formula	symmetry	case	method	remark	result
tetragonal lead tin selenide (Pb6SnSe7)	I4/mmm	-	SevenNet-0 (machine-learned potential)	-	Hill shear modulus 18.27 GPa; Young's modulus (Voigt–Reuss–Hill average) 47.71 GPa; elastic stiffness c11 65.16 GPa; elastic stiffness c12 45.36 GPa; elastic stiffness c13 12.88 GPa; elastic stiffness c33 96.26 GPa
ε-iron	-	+2.25% shear strain between [0001] and [1-100]	DFT (PBEsol)	without LO-TO splitting	ω_max(Γ) 343 cm⁻¹
KLiZnTe2	I-4m2	-	DFT (PBEsol)	-	lowest q = 0 optical phonon frequency ν_opt (minus sign if imaginary) 71.06 cm⁻¹; mean clamped-ion dielectric constant 6.399; mean long-wavelength refractive index 2.530
cubic intermetallic MnNiPtAl	F-43m	-	MACE-MPA-0 (machine-learned potential)	doubtful: the cell is unstable against strain in DFT	elastic stiffness c11 173.8 GPa; elastic stiffness c12 181.2 GPa; elastic stiffness c44 96.76 GPa
rhombohedral InAl3As2Sb2	R3m	-	DFT (r2SCAN)	-	V/N 27 A^3/atom
Zn2CdAl3Bi3Te3	Cm	-	hybrid DFT (HSE06)	-	V/N 31 A^3/atom
orthorhombic SrCd4Se2S3	Immm	-	r2SCAN+rVV10+SOC	-	V/N 22 A^3/atom
cubic hafnium(IV) nitride	I-43d	-	LAK	doubtful: it includes the strain energy of another functional's geometry	formation energy from the elements -1.8 eV per atom
monoclinic calcium zinc mercury arsenide (Ca2ZnHgAs2)	Cm	-	r2SCAN+rVV10+SOC	-	CaZnAs–CaHgAs mixing energy (C2/m endmembers as reference) -22.15 meV/atom
orthorhombic hafnium molybdenum nitride (Hf2MoN)	Immm	-	DFT (r2SCAN)	-	calculated band-gap energy 0.0 eV
triclinic PtSe2I6	P-1	on the lattice of PtSe2Br6	rVV10	-	calculated Eg^dir 0.669 eV
orthorhombic magnesium lutetium oxide (MgLu2O4)	Imma	-	DFT (PBEsol)	-	calculated band-gap energy 3.4 eV
tetragonal intermetallic BaCaZnAu2	I-4m2	-	HSE12s	-	calculated band-gap energy 0.0 eV
monoclinic RbSnTe2F	P2_1/m	-	DFT (PBEsol)	-	lowest q = 0 optical phonon frequency ν_opt (minus sign if imaginary) 43.38 cm⁻¹
monoclinic Sn2Zn2Se3Te	Cm	-	optPBE-vdW	doubtful	average electron effective mass 0.24 m0
tetragonal tantalum tungsten vanadium germanide (TaW3V4Ge4)	I4mm	-	DFT (PBEsol)	-	V/N 14 A^3/atom